Computed values

freestanding Hf0.5Zr0.5O2 membrane with (101) faces and 8 cation layers, derived from the polar oIII polymorph (Pca2_1), polar axis c, Hf and Zr in alternate planes, with 1 × (O replaced by N on the positive face and H⁺ added on the negative face) per 37 Å² cell / one-shot HSE06 on r²SCAN+rVV10 orbitals and geometries (remark: this method missed its lab check; sensitive to the arrangement of H; the k-mesh can miss a band edge) / E_vac − E_VBM(bulk) at the positive polar surface: 7.19 eV / IE from the bulk valence band edge (P⁻ face): 6.80 eV
M-phase (P21/c) HfO2 (001) film with 2 layers of metal ions and vacuum on both sides, surface loading of 2 H2O for every 26 Å² of each face / r²SCAN+rVV10 (remark: not checked against measurements; sensitive to the arrangement of H; the k-mesh can miss a band edge) / ionization energy averaged over both surfaces: 6.46 eV / electron affinity χ (two-surface average): 1.53 eV / calculated band-gap energy (counting any surface states): 4.92 eV
freestanding ZrO2 membrane with (101) faces and 8 cation layers, derived from the polar oIII polymorph (Pca2_1), polar axis along c, 1 H2O adsorbed on each surface and 1 H⁺ transferred from the positive to the negative surface per 37 Å² cell / r²SCAN+rVV10 (remark: the same calculation in HSE06 missed its lab check; sensitive to the arrangement of H; the k-mesh can miss a band edge) / E_vac − E_VBM(bulk) at the positive polar surface: 6.23 eV / IE from the bulk valence band edge (P⁻ face): 6.67 eV
freestanding (101)-oriented rutile TiO2 (P42/mnm) film 6 cation layers thick, peroxo groups on both faces, from 2 extra O on each per 50 Å², 2×1 cell / one-shot HSE06 on r²SCAN+rVV10 orbitals and geometries (remark: this method missed its lab check; the k-mesh can miss a band edge) / IE from the bulk valence band edge (two-face mean): 8.06 eV